| Crystal | Symmetry | Case | Functional | Remark | Result | experiment |
|---|---|---|---|---|---|---|
| AlN | - | 2D form | PBE | - | unit cell dimension a 3.126 Å; vertical distance between the top and bottom atoms 0.000 Å | - |
| Ta2Nb2CN3 | No. 156 | - | r2SCAN | - | unit cell dimension a 2.972 Å; unit cell dimension c 11.49 Å | - |
| BaSrTi2O6 | No. 99 | F replacing O (site 2 of 4), sublattice concentration 1/24 | PBE | - | energy of substitution -0.58 eV | - |
| Pt2SSe3 | No. 156 | - | optB88-vdW | - | DOS within ~0.4 eV of EF 0.228 states/eV per atom | - |
| SnSi3O8 | No. 65 | N replacing O (next to 2 Si and 1 Sn), x_N = 12.5% | LDA | doubtful | maximum local spin moment 0.482 μB | - |
| Nb (001) surface | No. 229 | 16.5 Å thick film | PBE | - | mean NN distance 2.806 Å; film thickness (nucleus to nucleus) 14.47 Å; shortest interatomic distance 2.744 Å | - |
| CsAuI2Cl | No. 139 | - | PBE | doubtful: the cell and its end members may not have kept one structure | energy relative to the composition-weighted average of CsAuCl3 and CsAuI3 in their I4/mmm forms -1.367 meV/atom | - |
| WMo2Ni2 (100) surface | No. 12 | 7.9 Å thick film | PBE | - | WF 4.30 eV | - |
| Fe2O3 (0001) surface | No. 167 | 4.4 Å thick film | PBEsol | doubtful | surface energy 1.19 J m-2 | Fe2O3 (haematite, R-3c): mean surface energy = 1.357 J/m² (surface free energy in vacuo) |
| Os | No. 194 | substitutional Ag, doped with 2.78% silver and biaxially strained by +1.5% in the (0001) plane | PBEsol | - | DOS within ~0.4 eV of EF 0.590 states/eV per atom | - |
| VO2 | - | (100) surface slab, ~11 Å thick, outermost O replaced by S | PBEsol | - | mean NN distance 1.895 Å; vertical distance between the top and bottom atoms 12.11 Å; nearest-neighbor distance between a substituted site and the rest of the film 2.246 Å | - |
| CoNiGeSi (010) surface | No. 26 | 11.8 Å thick film | PBEsol | doubtful: it includes the strain energy of another functional's geometry | surface energy 2.16 J m-2 | - |
| Pt2Pd4GeSi2 | No. 38 | - | SevenNet-l3i5 (machine-learned potential) | - | compression modulus 169 GPa | - |
| MoPt2-type VNi2 (100) surface | - | 5.1 Å thick film | MEAM (force field) | - | surface energy 2.42 J m-2 | - |
| hcp Ru (0001) surface | No. 194 | 10.6 Å thick film | PBE | - | DOS within ~0.2 eV of EF 1.194 states/eV per atom | - |
| MoW2N3 | No. 155 | neutral W vacancy defect, calculated in a cell of 24 atoms | revTPSS | - | DOS within ~0.4 eV of EF 0.443 states/eV per atom | - |